According to PBEsol, AlSc3N4 (Pm-3m) (ε = -2.25% along [001], all other strain components zero) has an energy relative to the unstrained cell of 7.982 meV/atom and a uniaxial stress, positive in tension of -10.85 GPa.